Simulation summary

Cd2Zn2S3Se [R3m], Sb substituting for Cd (site 1 of 2), 1 in 8
functional: HSE
remark: doubtful: it includes the strain energy of another functional's geometry
substitution energy E_sub: 3.53 eV

La3Pd4Ge4 [C2/m], Ga substituting for Ge (5-fold site), 1 in 12
functional: HSE
substitution energy E_sub: 0.10 eV